{"formula": "hydroxylated w-ZnO(101̄0), 3.0 OH_t + 3.0 OH_b + 3.0 H₂O per nm²", "case": "surface O atom (bonded to H and Zn, and to Al of the adsorbate; accepting an H bond from O; 0.1 Å above the adsorbate-free surface's top heavy atom) beside the adsorbed product of the step O-H* + AlMe3 → O-AlMe2* + CH4, at a coverage of 0.75/nm²", "xc": "PBEsol ΔSCF on r2SCAN+rVV10 geometries", "remark": "its lab check passed, but had no case like this; the product may have lower forms", "binding energy E_b of the oxygen 1s level with respect to the vacuum level of the surface without adsorbates (calibrated to one measured line) [eV]": 537.08, "O 1s core-level shift with respect to the substrate line [eV]": 2.03}